Calculated properties

compound, space group, case, method, remark, result
the reaction CH2C(C)O* → CH2* + CCO* on Ru(10-11), -, -, RPBE//rev-vdW-DF2, -, "ETS − EIS, with the adsorbed reactant as initial state 0.44 eV"
gas-phase ion-pair formation e⁻ + ZrCl(NMe2) → Zr(NMe2)⁺ (rearranged) + Cl⁻ + e⁻, -, -, ωB97M-V//ωB97X-D3(BJ), not checked against measurements; a ground state's spin is unsure, thermodynamic threshold energy at 0 K 7.33 eV
Ru_3 cluster on the clean NiAl(110) surface, -, lowest heaped or upright form, r2SCAN+rVV10, -, "r_min(Ru-Ru) within the cluster 2.35 Å; min. distance to a surface nickel atom 2.38 Å; net Bader charge of the cluster -1.34 e; cluster net spin magnetic moment from Hirshfeld analysis 5.4 μB; metal–support adhesion energy of the whole cluster, with the free cluster held in its adsorbed shape (positive if bound) 6.51 eV"
zinc blende gallium arsenide, #216, "Cu_Ga-H_i complex, in its lowest form at each charge", DD-r2SCAN, -, "trace of the relaxation volume tensor for q = -1, EF at the VBM 5.0 Å³; V_rel (q = -1, EF = CBM) -13.2 Å³; linear strain dependence of the formation energy under in-plane biaxial tension on (001), defect charge -1, Fermi level pinned at the valence band edge -27 meV/%; strain coefficient of the formation energy for uniaxial stress along [110], tension positive, charge state q = -1, EF = VBM -13 meV/%"
non-crystalline InGaZnO4 formed by cooling at 3 kelvin per picosecond, -, "In atom (bonded to 6 O; 3.62 Å from the defect) at interstitial H (charge -1; as H on metal; nearest metals Ga at 1.7 Å, Zn at 1.8 Å, Ga at 2.5 Å, In at 2.9 Å and In at 3.2 Å)", DFT-r2SCAN, "not checked against measurements; a learned potential made the glass; usually not the lowest form at this charge; without the cell's charged background, about 0.2 eV higher per unit of positive charge; with the core hole its sign may differ", "In 1s binding energy shift without final-state effects, relative to the In average in the defect-free film -0.12 eV; defect-induced initial-state shift in the In 1s binding energy of the same atom 0.07 eV"
fluorinated monoclinic ZrO2(-111) surface at a F coverage of 18.0 nm⁻², -, "reaction Zr* + 4 F* + C2H6(g) → Zr vacancy + ZrF3(C2H5)(g) + HF(g) at a top Zr atom (originally bonded to already come out onto the surface, 6.4 Å from its site, and has 6 F), in a rebuilt form of the surface, 1.33 nm² cell", RPBE//r2SCAN+rVV10, "r2SCAN+rVV10 missed its lab check on which materials etch; the surface has many rebuilt forms, and lower ones may exist; the surface is metastable, as it has a lower form", overall reaction energy per atom removed 3.32 eV
OH-terminated amorphous Al2O3 (7.2 OH nm⁻²), -, "reaction O-H* + Hf(NMe2)4 → O-Hf(NMe2)3* + HNMe2 (Hf(NMe2)4 = tetrakis(dimethylamido)hafnium) at a full inhibitor layer of acetylacetone (enol) (bound by Hacac + OH* → C5H7O2* + H2O; 3.6 per nm²), less one molecule per cell,, 1.11 nm² cell", ωB97M-V//r2SCAN+rVV10, not checked against measurements; an unconfirmed saddle; one patch of a glass that a learned potential made; the slab has a lower form, saddle-point energy relative to the isolated reactants 0.22 eV; activation energy Ea referenced to the adsorbed state 1.19 eV
gas-phase ion-pair formation e⁻ + RhMeCl2 → RhCl2⁻ + CH3⁺ + e⁻, -, -, ωB97M-V//ωB97X-D3(BJ), not checked against measurements; a ground state's spin is unsure, thermodynamic threshold energy at 0 K 8.21 eV